Formula & Case & Functional & Remark & Enthalpy at 298 K with respect to the infinitely separated reactants [kJ mol⁻¹] \\
\hline
an intermediate of the gas-phase ligand exchange Nb(CH3O)5 + AlCl3 → Nb(CH3O)4Cl + Al(CH3O)Cl2 & singlet, with both the old and the new bonds & ωB97M-V//ωB97X-D3(BJ) & not checked against measurements & -211.9 \\